thermal ALD of Mo on Mo(110) from Mo((CH3)3CN)2Cl2, then O2, then H2, doses: 10 Pa for 2 s then 100 Pa for 10 s then 100 Pa for 10 s, with 5 s purges by a mean-field microkinetic model on rev-vdW-DF2 (worse than guessing on published processes) (remark: this model missed its lab check; the model has no sink for the precursor's carbon, so any that stays limits growth; saturation is unsure, as dense layers rebuild the surface; no growth of Mo, with solid MoO2 favoured; that may be false, as this functional puts deposition too far uphill) -> net Mo GPC at 100 °C 0.00 atoms/nm², net Mo GPC at 200 °C 0.00 atoms/nm², net Mo GPC at 300 °C 0.00 atoms/nm², net Mo GPC at 400 °C 0.00 atoms/nm²